Calculated properties

KFeCO7P (P21)
functional: r²SCAN+U
magnetic moment: 0.00 Bohr magnetons per atom

V2TaO6 (P1)
functional: r²SCAN+U
electron effective mass: 4.50 mₑ

Ga2In4PdLa (P4/mmm)
functional: r2SCAN meta-GGA
incompressibility: 74 GPa

Rh2ThSi2 (I4/mmm)
functional: r2SCAN meta-GGA
dNN(Rh–Si): 2.43 Å
dNN(Th–Si): 3.16 Å

VRuBaO6 (P312)
functional: r2SCAN meta-GGA
TCW: -133 K

GaZnIrSr (R3m)
functional: r2SCAN meta-GGA
strontium 4d density of states at the Fermi energy per eV per strontium atom: 0.35
iridium 5d density of states at the Fermi energy per eV per iridium atom: 0.40
zinc 3d density of states at the Fermi energy per eV per zinc atom: 0.011
gallium 4s density of states at the Fermi energy per eV per gallium atom: 0.037
gallium 4p density of states at the Fermi energy per eV per gallium atom: 0.50

CuMgAs (P63mc)
functional: HSE06 hybrid DFT
calculated E_gap: 0.32 eV

CdGeI4 (C2/m)
functional: r²SCAN+rVV10
Cd 4d electron count per atom (filled states): 10
cadmium 4d band centre (filled states only, valence band top at zero): -8.24 eV
Ge 4s electron count per atom (filled states): 2.0
germanium 4s band centre (filled states only, valence band top at zero): -6.42 eV
Ge 4p electron count per atom (filled states): 1.9
I 5p electron count per atom (filled states): 5.3

CsSnICl2 (P21/m)
functional: r²SCAN+rVV10
formation energy relative to the convex hull: 13 meV per atom
cohesive energy Ec: 3.16 eV/atom
mass density: 3.98 g cm⁻³
E_form (SOC): -1.485 eV/atom

GaCuTlF6 (C2)
functional: r2SCAN meta-GGA
V/N: 16.1 Å³/atom

Al3Ag2Ca2 (C2/m)
functional: r2SCAN meta-GGA
Drude plasma energy ħΩ_p: 4.56 eV
√⟨v_F²⟩: 6.44 ×10⁵ m/s
ρ·λ: 16.7 ×10⁻¹⁶ Ω m²
smallest intraband plasma frequency: 4.29 eV
maximum plasma energy ħω_p: 4.84 eV
ρλ product along the best axis: 15.0 ×10⁻¹⁶ Ω m²

IrMnV2 (F-43m)
functional: r²SCAN + SOC
local orbital moment on Mn for spin quantisation along the a axis: 0.034 μ_B
local orbital moment on Ir for spin quantisation along the a axis: 0.002 μ_B

Tl5SbSe4 (C2/m)
functional: r²SCAN+rVV10
electron effective mass: 0.25 mₑ

SnAgLa6 (I4/mmm)
functional: r2SCAN meta-GGA
volume-specific absorption cross-section σ_abs/V of a small sphere in H₂O (400–700 nm): 18 μm²/μm³
volume-specific absorption cross-section σ_abs/V of a small sphere in H₂O (700–1350 nm): 3.8 μm²/μm³

RuS3Cl8 (P-1)
functional: HSE06 hybrid DFT
calculated smallest direct band-gap energy Eg,dir: 3.19 eV
calculated electronic band gap Eg with SOC included: 3.12 eV

WSnMnO6 (P-31c)
functional: r²SCAN+U
elastic modulus c11: 273 GPa
elastic modulus c12: 138 GPa
elastic modulus c13: 67.3 GPa
elastic modulus c33: 138 GPa
elastic modulus c44: 41.9 GPa
elastic modulus c15: -4.9 GPa